DFT results

Within r2SCAN, PbZrO3 (space group Amm2) is found to have a gap slope with pressure of -2.8 meV/GPa, a calculated gap slope with log volume of 0.37 eV, a calculated least direct gap slope with log volume of 1.16 eV and a hydrostatic bulk modulus of 132 GPa. In the lab, PbZrO3 (orthorhombic (I), Pbam) shows a bulk modulus of 154 GPa (Birch-Murnaghan fit with K' fixed at 4, high-pressure X-ray diffraction). Within r2SCAN, AgSnAsS4 (space group Imma) is found to have a gap slope with pressure of -12.6 meV/GPa, a calculated gap slope with log volume of 0.86 eV, a calculated least direct gap slope with log volume of -0.83 eV and a hydrostatic bulk modulus of 68.6 GPa. MnMoS4 (space group P-6m2) was studied in r²SCAN+rVV10, where its gap slope with pressure equals -61.8 meV/GPa, its calculated gap slope with log volume equals 2.17 eV, its log moment slope with log volume equals 0.38 and its hydrostatic bulk modulus equals 35.1 GPa. Within r²SCAN+rVV10, C7H7N2O8Pr (space group P-1) (remark: 4f levels left out) is found to have a gap slope with pressure of 31.6 meV/GPa, a calculated gap slope with log volume of -0.81 eV, a calculated least direct gap slope with log volume of -0.80 eV and a hydrostatic bulk modulus of 25.7 GPa.